First-principles data

| Compound | Space group | Functional | Cohesive energy [eV/atom] |
|---|---|---|---|
| Mg2SeI2 | P-3m1 | AFQMC | 3.056 |
| Na3HF2 | P-3m1 | AFQMC | 3.299 |
| As3SeS2Cl3 | R3 | AFQMC | 2.752 |
| As2SeSBr2 | Pm | AFQMC | 2.677 |